First-principles data

HSE06 run on corundum vanadium trioxide (space group No. 167), +1% isotropic strain within the (11-20) plane (remark: doubtful: it relaxed to a cell whose proportions differ from the given one's by over 8%) finished: largest spin moment on one atom = 1.671 μB, energy relative to the unstrained cell = 2.196 meV/atom, mean in-plane stress, positive in tension = 3.469 GPa [experimental value: unstrained V2O3 (R-3c): ordered moment 1.2 μB (for V)]